1. AgSbTeSe (I-4m2, no. 119): LAK (remark: doubtful: it includes the strain energy of another functional's geometry) ΔE_mix vs. P4/mmm AgSbTe2 and P4/mmm AgSbSe2 16.99 meV/atom